At the MACE-MPA-0 (machine-learned potential) level, YSc2AlN4 (C2/m) (+2% biaxial strain in the (010) plane, other dimensions held) shows a strain energy per atom of 12.40 meV per atom and a mean in-plane stress (negative in compression) of 8.156 GPa. According to CHGNet 0.3.0 (machine-learned potential), Hf3Zr6Ti3Fe2Se4 (P31m) (at 1.5 GPa) has a volume of 18.4 Å³ per atom. At the DFT (LDA) level, CsHTe (P21/m) (at 2 GPa) shows a computed min. direct gap of 1.377 eV. At the DFT (r2SCAN) level, Mg2Si (Pnma) (+0.8% uniaxial strain along [001]) shows a computed VBM–CBM gap of 0.00 eV. In the lab, unstrained Mg2Si (cubic, Fm-3m) shows a band gap of 0.77 eV. According to GFN1-xTB (tight binding), Pb4SnSe2Te3 (Imm2) (remark: without LO-TO splitting) has a highest-frequency Γ mode without LO–TO splitting of 184 cm⁻¹. According to SCAN, Ga4TaNb3O16 (C2) (-3.6% [001] uniaxial strain) has a computed min. direct gap of 3.776 eV. According to DFT (r2SCAN), HfSn2 (Cmcm) (+3% shear, axes [001] and [010]) has a density of states within about 0.2 eV of the Fermi energy of 0.339 states/eV per atom, a strain energy per atom of 3.336 meV per atom and a shear stress of 1.514 GPa. According to DFT (r2SCAN), quaternary Heusler MnFeCoGa (F-43m) ((001) biaxial strain, ε = -0.75%) has a density of states within about 0.2 eV of the Fermi energy of 0.868 states/eV per atom, an average electron speed at the Fermi level of 2.908 10⁵ m/s, a DOS spin polarization near EF of -50.23 %, a maximum local spin moment of 3.189 Bohr magnetons and a mean in-plane stress (negative in compression) of 3.527 GPa. According to EAM (force field), FePtPdCo (I-4m2) has a lowest optical phonon frequency at Γ (imaginary shown as negative) of 111.4 cm⁻¹. At the hybrid DFT (HSE06) level, InGa3AsSb3 (Amm2) shows a computed min. direct gap of 0.527 eV and a 50th-percentile optical transition energy of 3.720 eV. According to MACE-MPA-0 (machine-learned potential), CsErTe2 (R-3m) has a lowest optical phonon frequency at Γ (imaginary shown as negative) of 45.53 cm⁻¹. At the HSE06+D3(BJ) level, orpiment (As2S3) (P21/c) (-3.6% uniaxial strain along [001]) shows a computed VBM–CBM gap of 2.72 eV. Experimentally, unstrained As2S3 (monoclinic, P21/c) has a band gap of 2.5 eV. According to LAK, NiCu2 (P-3m1) has a density of states within about 0.2 eV of the Fermi energy of 0.601 states/eV per atom and an average electron speed at the Fermi level of 4.820 10⁵ m/s. At the r2SCAN+SOC level, Y3CuSe6 (P-1) (+3% [001] uniaxial strain) shows a volume of 25.6 Å³ per atom. According to DFT (r2SCAN), AcMnTeO6 (P-31m) (remark: not the ground state) has a magnetization M of 0.33 μ_B/atom. At the Stillinger-Weber (force field) level, Cd2Zn3S2Te3 (R3m) ((0001) biaxial strain, ε = -2%) shows a volume of 26.1 Å³ per atom. According to DFT-PBEsol, Pb8S5Se3 (Cm) (ordering with Cm symmetry, 42% of pairs unlike) has a volume of 26.7 Å³ per atom. According to r2SCAN+D3(BJ), SiCl4 (I-43m) (at 2 GPa) has a hole effective mass (harmonic mean over directions) of 1.494 m0. According to hybrid DFT (HSE06), Ba2CdAs2 (Ibam) (+1.5% shear strain between [001] and [010]) has a computed min. direct gap of 1.514 eV, a strain energy per atom of 0.372 meV per atom and a shear stress of 0.238 GPa. At the rigid-ion Morse (force field) level, Ca2SnO4 (dicalcium stannate) (Pbam) ((100) biaxial strain, ε = +2%) shows a strain energy per atom of 7.888 meV per atom and a mean in-plane stress (negative in compression) of 4.667 GPa. According to PET-OMat-S (machine-learned potential), BaNiIrSi2 (I-4m2) has a heat of formation of -0.62 eV atom⁻¹. According to hybrid DFT (HSE06), Ba2Sb3AsP2 (P1) has a computed VBM–CBM gap of 0.51 eV. According to OFR2, LiPd2 (Fd-3m) has a volume of 16.2 Å³ per atom. At the TPSSh level, Al6Si5 (R-3c) shows a computed min. direct gap of 1.516 eV. According to DFT (r2SCAN), Hg3ZnS2Se2 (Cmm2) (remark: doubtful) has a heat of formation of -0.37 eV atom⁻¹. At the hybrid DFT (HSE06) level, MgSc5Mn3Ni3 (Imm2) shows a computed VBM–CBM gap of 0.00 eV. At the DFT (r2SCAN) level, BaPd4O8 (R-3m) (remark: doubtful: a missing or small moment may come from starting with too little spin, or none) shows a computed VBM–CBM gap of 0.00 eV. According to DFT-PBEsol, PtNi9 (P-6m2) (spins ferromagnetic) has a magnetization M of 0.60 μ_B/atom. According to DFT-PBEsol, VCu7 (Fm-3m) has an incompressibility of 159 GPa. According to AM05, YScAu2Cd2 (P4/mmm) (+1.5% biaxial strain in the (110) plane) has a density of states within about 0.2 eV of the Fermi energy of 0.501 states/eV per atom. At the vdW-DF3-opt2 level, Zr3ReAl3Si2 (P-62m) (+2% uniaxial strain along [0001]) shows a density of states within about 0.2 eV of the Fermi energy of 0.561 states/eV per atom. At the DFT (r2SCAN) level, cubic antiperovskite Ca3GeO (Pm-3m) (+3% biaxial strain in the (001) plane, other dimensions held) shows a strain energy per atom of 17.29 meV per atom and a mean in-plane stress (negative in compression) of 4.266 GPa.